Computed values

Crystal & Space group & Case & Method & Remark & Surface energy per unit area [J/m^2] \\
\hline
CsBr3 & R-3m & (11-20) surface, 6.4 Å film & HISS+SOC & doubtful: it includes the strain energy of another functional's geometry & 0.05 \\